Computed values

Task: estimate the r2SCAN meta-GGA result for the Al-Pt-Co compound Al5PtCo2 (I4/mmm, No. 139).
Answer: D_calc 7.115 g/cm³, average nearest-neighbour interatomic distance 2.498 Å, lattice parameter a 3.911 Å, cell parameter along the c axis 13.67 Å and average nearest-neighbor distance at the 12-coordinate Co site 2.549 Å

Q: What does GGA-PBEsol give for Ba2SrRuSe6 (barium strontium ruthenium selenide) (R-3, No. 148)?
A: The D_calc is 5.587 g/cm³, the average nearest-neighbour interatomic distance is 2.678 Å, the lattice parameter a is 7.832 Å, the cell parameter along the c axis is 15.73 Å and the Se-site bond distance averaged over the first neighbor shell is 2.481 Å.